Within SevenNet-l3i5 (machine-learned potential), the tantalum titanium carbide TaTiC (R3m, No. 160) is found to have a bulk modulus B of 165 GPa. GaGe (F-43m) (on the lattice of SnGe) was studied in PBEsol, where its bulk modulus B equals 18 GPa. AsC₄Hf₅ (Immm, No. 71) was studied in MACE-MPA-0 (machine-learned potential), where its bulk modulus B equals 203 GPa. As measured, ZnTe (zincblende, F-43m) has a bulk modulus of 52.8 GPa (low-temperature limit). zinc telluride (ZnTe) (R3m, No. 160) was studied in PET-MAD-S 1.6+D3(BJ) (machine-learned potential), where its bulk modulus B equals 49 GPa. Within r2SCAN+D3(BJ), V2TiReS8 (Pmm2) is found to have a bulk modulus B of 56 GPa. Within r2SCAN, intermetallic HfAgCuAl (F4̄3m, No. 216) is found to have a bulk modulus B of 140 GPa. Within r2SCAN, intermetallic FePt₂Co (Pmmm, No. 47) is found to have a bulk modulus B of 222 GPa. Within EAM (force field), AgCu7 (R-3m) is found to have a bulk modulus B of 120 GPa.